{"formula": "La2Mn3O9", "sg": "P-3m1", "xc": "r2SCAN", "cell volume per atom [Å^3/atom]": 11.4}